BBaCuSe3(001) surface (C2/m, monoclinic), 21.2 Å thick film
functional: r2SCAN+D4+SOC
electron affinity χ: 3.24 eV

CScSeY(11-20) surface (P63mc, hexagonal), 9.0 Å thick film
functional: r2SCAN meta-GGA
electron affinity χ: 3.50 eV